Calculated properties

CAM-B3LYP gives the neutral point defect Al_As in ordered In₀.₅Al₀.₅As₀.₅Sb₀.₅ [P3m1, trigonal] (supercell of 36 atoms) (remark: doubtful) a calculated widest band gap in the vicinity of the Fermi level of 2.488 eV, a calculated HOMO-LUMO energy gap ΔEHL of 2.488 eV and a net spin magnetic moment per cell of 2 μB.

HISS predicts that TaCr₃Cu₂S₈ [R-3m, rhombohedral] (remark: not the ground state) has a highest spin magnetic moment among all atomic sites of 2.995 μB.